{"formula": "Pb2AlNbO6", "sg": "Fm-3m", "xc": "MACE-MPA-0 (machine-learned potential)", "arithmetic mean of the Voigt and Reuss shear moduli [GPa]": 76.65, "Hill-averaged Young's modulus [GPa]": 198.3, "c11 [GPa]": 239.2, "c12 [GPa]": 120.4, "c44 [GPa]": 90.88, "highest Γ-point phonon frequency of the simulation cell [cm^-1]": 758.1}
{"formula": "HfPd6Cd", "sg": "P4/mmm", "xc": "PET-OMat-S (machine-learned potential)", "arithmetic mean of the Voigt and Reuss shear moduli [GPa]": 55.37, "Hill-averaged Young's modulus [GPa]": 147.8, "c11 [GPa]": 195.8, "c12 [GPa]": 127.5, "c13 [GPa]": 128.9, "c33 [GPa]": 177.5}
{"formula": "PdPt2In3", "sg": "No. 164", "xc": "PET-OMAD-S (machine-learned potential)", "arithmetic mean of the Voigt and Reuss shear moduli [GPa]": 26.48, "Hill-averaged Young's modulus [GPa]": 74.57, "highest Γ-point phonon frequency of the simulation cell [cm^-1]": 156.8, "enthalpy of mixing ΔH_mix from the Pm-3m end members PdIn and PtIn [meV/atom]": -14.56, "Voigt-Reuss-Hill Poisson ratio ν_VRH": 0.408, "aggregate compressional wave velocity VP [km s⁻¹]": 3.566}
{"formula": "ZrTiNb2N4", "sg": "No. 47", "xc": "SevenNet-l3i5 (machine-learned potential)", "arithmetic mean of the Voigt and Reuss shear moduli [GPa]": 93.35, "Hill-averaged Young's modulus [GPa]": 251.7, "Voigt-Reuss-Hill Poisson ratio ν_VRH": 0.348, "aggregate compressional wave velocity VP [km s⁻¹]": 7.441, "polycrystalline shear wave velocity [km s⁻¹]": 3.592, "elastic Debye temperature θD [K]": 541.7}
{"formula": "In5GaSb6", "sg": "No. 156", "xc": "PET-MAD-S 1.6 (machine-learned potential)", "arithmetic mean of the Voigt and Reuss shear moduli [GPa]": 20.87, "Hill-averaged Young's modulus [GPa]": 54.06, "c11 [GPa]": 74.41, "c12 [GPa]": 32.01, "c13 [GPa]": 23.48, "c33 [GPa]": 88.95}
{"formula": "Cd3Hg2SSe4", "sg": "No. 160", "xc": "SevenNet-l3i5 (machine-learned potential)", "arithmetic mean of the Voigt and Reuss shear moduli [GPa]": 13.62, "Hill-averaged Young's modulus [GPa]": 37.15, "c11 [GPa]": 67.44, "c12 [GPa]": 36.55, "c13 [GPa]": 32.60, "c33 [GPa]": 72.15}
{"formula": "TaNbMo2", "sg": "No. 216", "xc": "SevenNet-l3i5 (machine-learned potential)", "arithmetic mean of the Voigt and Reuss shear moduli [GPa]": 27.94, "Hill-averaged Young's modulus [GPa]": 80.55, "ΔE relative to P4/mmm [meV/atom]": 110.2, "Voigt-Reuss-Hill Poisson ratio ν_VRH": 0.441, "aggregate compressional wave velocity VP [km s⁻¹]": 4.817, "polycrystalline shear wave velocity [km s⁻¹]": 1.562}
{"formula": "Sc2Ta3TiFe6", "sg": "I4mm", "xc": "PET-OMat-S (machine-learned potential)", "arithmetic mean of the Voigt and Reuss shear moduli [GPa]": 80.90, "Hill-averaged Young's modulus [GPa]": 209.2, "highest Γ-point phonon frequency of the simulation cell [cm^-1]": 311.0, "enthalpy of mixing ΔH_mix from the P4/mmm end members ScTi2Fe3 and ScTa2Fe3 [meV/atom]": -11.60, "Voigt-Reuss-Hill Poisson ratio ν_VRH": 0.293, "aggregate compressional wave velocity VP [km s⁻¹]": 5.308}